RPBE run on Cl2 adsorbed on bare θ-TaN(0001), ending in Ta, coverage 1.12 per nm², reacted: split into 2 × Cl (on Ta), 1 Cl-Cl bond opened (remark: the surface is metastable, as it has a lower form) finished: shortest bond from adsorbate Cl to surface Ta = 2.50 Å